crystal  theory  result
Ga knocked out of GaSb at +2% strain  VASP (LDA)  return barrier E_b 0.415 eV; Ω_rel (pair) -3.11 Å³
Tl knocked out of InP at −1.6% strain  PBEsol with the dimer method  return barrier E_b 0.333 eV
knock-on displacement of gallium in GaAs  VASP (LDA)  return barrier E_b 0.331 eV; Ω_rel (pair) -2.91 Å³
ballistically displaced Zn in GaN subjected to −1% strain  PBEsol with the dimer method  return barrier E_b 0.776 eV
ballistically displaced Al in GaAs subjected to +2.2% strain  PBEsol with the dimer method  return barrier E_b 0.414 eV
ballistically displaced Hg in GaSb subjected to −1% strain  PBEsol with the dimer method  return barrier E_b 0.0223 eV
Sn knocked out of GaSb at −1.15% strain  PBEsol with the dimer method  return barrier E_b 0.948 eV
Cd knocked out of GaP at −1% strain  PBEsol with the dimer method  return barrier E_b 0.345 eV
ballistically displaced Cd in AlAs subjected to −2.5% strain  PBEsol with the dimer method  return barrier E_b 0.416 eV
ballistically displaced Tl in GaAs subjected to −2% strain  PBEsol with the dimer method  return barrier E_b 0.213 eV
Al knocked out of GaSb at +1.3% strain  PBEsol with the dimer method  return barrier E_b 0.376 eV
ballistically displaced Cd in GaAs subjected to −2% strain  PBEsol with the dimer method  return barrier E_b 0.362 eV
Tl knocked out of InSb  PBEsol with the dimer method  return barrier E_b 0.695 eV
Zn knocked out of GaP at −2.5% strain  PBEsol with the dimer method  return barrier E_b 0.346 eV
ballistically displaced Ge in GaP subjected to +2% strain  PBEsol with the dimer method  return barrier E_b 0.839 eV
ballistically displaced Tl in GaSb subjected to −1% strain  PBEsol with the dimer method  return barrier E_b 0.713 eV